First-principles data

[SevenNet-l3i5 (machine-learned potential)] ordered Rb0.5Na0.5F (space group P4/mmm, tetragonal) (remark: doubtful: the cell and its end members may not have kept one structure): ΔH_mix relative to NaF (Fm-3m) and RbF (Fm-3m) = 139.7 meV/atom